Simulation summary

Calculations on ordered GaGeTe0.75S0.25 (Pm) with PET-OMat-S+D3(BJ) (machine-learned potential) yield an energy of formation of -0.26 eV per atom. Calculations on C4H6S4 (P2_1/c) with SevenNet-0 (machine-learned potential) (remark: doubtful: it includes the strain energy of another functional's geometry) yield an energy of formation of -0.03 eV per atom. Calculations on Hf2Nb2Ge3 (R-3m) with DFT-PBEsol yield an energy of formation of -0.35 eV per atom. Calculations on YNi2Cd (P6_3/mmc) with DFT-PBEsol yield an energy of formation of -0.28 eV per atom. Calculations on YGe (F-43m) with DFT-HSE06 (remark: doubtful: it includes the strain energy of another functional's geometry) yield an energy of formation of 0.17 eV per atom. Calculations on Sc4PtNi2Ga (R-3m) with r2SCAN+rVV10 yield an energy of formation of -0.75 eV per atom. Calculations on TiMo3Se2Te6 (P3m1) with r2SCAN+rVV10 yield an energy of formation of -0.51 eV per atom. With r2SCAN+D3(BJ), we obtain for Cu3Cd2AsO6 (C2/m) an energy of formation of -1.01 eV per atom. Calculations on Hg5SnSTeSe4 (Cm) with DFT-r2SCAN (remark: doubtful: it includes the strain energy of another functional's geometry) yield an energy of formation of -0.16 eV per atom. With MACE-MPA-0 (machine-learned potential), we obtain for CrTaN2 (Cm) an energy of formation of -0.80 eV per atom. Calculations on Sr2Tl2Se5 (Ima2) with mBEEF (remark: doubtful: it includes the strain energy of another functional's geometry) yield an energy of formation of -1.02 eV per atom. With LAK, we obtain for NaYIn2I6 (R3) (remark: doubtful: it includes the strain energy of another functional's geometry) an energy of formation of -1.35 eV per atom. With DFT-PBEsol, we obtain for stannite-type Ag2ZnGeSe4 an energy of formation of -0.26 eV per atom. With DFT-PBEsol, we obtain for Rb2CaMgSb2 (I4mm) an energy of formation of -0.68 eV per atom. With DFT-HSE06, we obtain for MoSn4C5 (P3m1) (remark: doubtful: it includes the strain energy of another functional's geometry) an energy of formation of 0.86 eV per atom. With PET-OMat-S (machine-learned potential), we obtain for PtZn2Cu4 (R3m) an energy of formation of -0.06 eV per atom. Calculations on C5H3Cl2HgI2N (C2/c) with rev-vdW-DF2 (remark: doubtful: it includes the strain energy of another functional's geometry) yield an energy of formation of -0.16 eV per atom. Calculations on WTi2SiC4 (P3m1) with DFT (LDA) (remark: doubtful: it includes the strain energy of another functional's geometry) yield an energy of formation of 0.08 eV per atom. Calculations on TiW2TaC4 (C2/m) with DFT-r2SCAN yield an energy of formation of -0.43 eV per atom. With DFT-r2SCAN, we obtain for SnPtS4 (I4_1md) an energy of formation of -0.20 eV per atom. With DFT-r2SCAN, we obtain for CuSiPS (R3m) an energy of formation of -0.43 eV per atom. With PET-OMat-S (machine-learned potential), we obtain for ordered K2.5Li0.5Sb0.5As0.5 (R3m) an energy of formation of -0.40 eV per atom. With DFT-PBEsol, we obtain for CaAl2P2 (R-3m) an energy of formation of -0.74 eV per atom. Calculations on BiRuO3 (Pm-3m) with DFT-PBEsol yield an energy of formation of -0.77 eV per atom.